With ωB97X-D3(BJ), we obtain for the activated complex in the gas-phase protolytic reaction between Si(CH3)4 and CH3CH2OH that yields Si(CH3)3(OCH2CH3) and CH4 (along the singlet reaction coordinate) a magnitude of the imaginary frequency of 819 cm-1 and a total Hirshfeld charge on the first reactant's atoms of -0.14 e.

With ωB97X-D3(BJ), we obtain for the transition state of the gas-phase abstraction Co(tmeda)Cl2 + OH → Co(CH3N(CH3)CH2CHN(CH3)CH3)Cl2 + H2O (triplet path; tmeda: tetramethylethylenediamine) (remark: spin-contaminated) a magnitude of the imaginary frequency of 1039 cm-1, a total Hirshfeld charge on the first reactant's atoms of 0.07 e and a net spin population on the first reactant's atoms of 2.61.

Calculations on the transition state of the gas-phase abstraction Sc(N(CH3)2)3 + NH2 → Sc(CH3NCH2)(N(CH3)2)2 + NH3 (doublet path) with ωB97X-D3(BJ) yield a magnitude of the imaginary frequency of 1060 cm-1, a Sc-N distance (additional bond between the two reactants) of 2.18 Å, a Sc-N Mayer bond order (additional bond between the two reactants) of 0.63, a total Hirshfeld charge on the first reactant's atoms of 0.14 e and a net spin population on the first reactant's atoms of 0.89.

Calculations on the transition state of the gas-phase addition MoO2(acac)2 + NH3 → Mo(NH2O)(acac)2(OH) (singlet path, step 1 of 2; acac: acetylacetonate) with ωB97X-D3(BJ) yield a magnitude of the imaginary frequency of 732 cm-1, a Mo-N distance (additional bond between the two reactants) of 2.99 Å, a Mo-N Mayer bond order (additional bond between the two reactants) of 0.15, a O-N distance (additional bond between the two reactants) of 1.62 Å, a O-N Mayer bond order (additional bond between the two reactants) of 0.66 and a total Hirshfeld charge on the first reactant's atoms of -0.45 e.

With ωB97X-D3(BJ), we obtain for the transition state of the gas-phase protolysis Hf(N(CH3)2)3Cp + HCOOH → Hf(N(CH3)2)3(HCOO) + CpH (along the singlet reaction coordinate) a magnitude of the imaginary frequency of 1270 cm-1 and a total Hirshfeld charge on the first reactant's atoms of 0.04 e.

Calculations on the transition state for the protolysis reaction IrCl3 + (CH3)2NNH2 → Ir(CH3N(CH3)NH)Cl2 + HCl in the gas phase (along the triplet reaction path) with ωB97X-D3(BJ) yield a magnitude of the imaginary frequency of 611 cm-1, a total Hirshfeld charge on the first reactant's atoms of -0.38 e and a net spin population on the first reactant's atoms of 1.94.

With ωB97X-D3(BJ), we obtain for the transition state of the gas-phase ligand exchange SiF4 + SiCl(CH3)3 → SiClF3 + SiF(CH3)3 (singlet path) a magnitude of the imaginary frequency of 191 cm-1 and a total Hirshfeld charge on the first reactant's atoms of -0.24 e.

With ωB97X-D3(BJ), we obtain for the transition state of the gas-phase ligand exchange Ir(Me-amd)(CO)2 + Si2H6 → IrH(CO)2 + CH3NC(CH3)N(CH3)SiH2SiH3 (singlet path, step 2 of 2; Me-amd: N,N'-dimethylacetamidinate) a magnitude of the imaginary frequency of 65 cm-1, a Ir-Si distance (additional bond between the two reactants) of 2.41 Å, a Ir-Si Mayer bond order (additional bond between the two reactants) of 0.68 and a total Hirshfeld charge on the first reactant's atoms of 0.15 e.

Calculations on TS-4 in the H3PO4-assisted hydrolysis of silicon nitride in water, modelled as Si-N bond cleavage in the Si(NH2)3-NHSiH3 cluster (3 further explicit waters, etchant at 1 mol/L, associative path; at this point: H transfer) with B3LYP-D4/C-PCM yield a magnitude of the imaginary frequency of 883 cm-1.